Computed values

Compound	Space group	Method	Result
Ba2Ca2BiPO	I4mm	r2SCAN+rVV10	electron effective mass for density of states calculations 0.30 m₀; effective conduction band density of states (300 K) 4.2e+18 per cm³; energy difference between the first and second conduction bands 1.06 eV; hole effective mass m_h* 0.31 m₀; hole DOS effective mass 0.87 m₀; effective DOS N_v (T = 300 K) 2e+19 per cm³
Cs2U2O7	C2/m	r²SCAN	electron effective mass for density of states calculations 6.1 m₀; effective conduction band density of states (300 K) 3.8e+20 per cm³; energy difference between the first and second conduction bands 0.01 eV; hole effective mass m_h* 3.7 m₀; hole DOS effective mass 3.7 m₀; effective DOS N_v (T = 300 K) 1.8e+20 per cm³
Gd5As2O10F	P1	r²SCAN	electron effective mass for density of states calculations 6.1 m₀; effective conduction band density of states (300 K) 3.8e+20 per cm³; CB1–CB2 separation within the CBM spin channel 0.07 eV; hole effective mass m_h* 8.2 m₀; hole DOS effective mass 6.6 m₀; effective DOS N_v (T = 300 K) 4.3e+20 per cm³
KBaSbS4	P21/m	r2SCAN+rVV10	electron effective mass for density of states calculations 0.61 m₀; effective conduction band density of states (300 K) 1.2e+19 per cm³; energy difference between the first and second conduction bands 0.23 eV; hole effective mass m_h* 0.84 m₀; hole DOS effective mass 4.5 m₀; effective DOS N_v (T = 300 K) 2.4e+20 per cm³